Simulation summary

| Formula | System | Theory | Remark | Log10 of the uptake rate on Mo(110) over that on SiOCH (250 °C) |
|---|---|---|---|---|
| uncovered Mo(110) compared with a SiOCH surrogate, methylated amorphous SiO<sub>2</sub> carrying 2.8 Si-bound CH<sub>3</sub> and 1.4 OH per nm² | initial uptake of MoCl5 after the inhibitor pyridine (100 Pa; a full layer wherever it stays), precursor at 10 Pa | transition-state theory on optB88-vdW//r2SCAN+rVV10 (no better than guessing on published processes) | r2SCAN+rVV10 missed its lab check on sticking probabilities; first steps on ideal surfaces, not a film's selectivity; one patch of a glass that a learned potential made; the slab may have a lower form; this approach missed its lab check on selectivity; uptake on Mo(110) may be too high | 2.3 |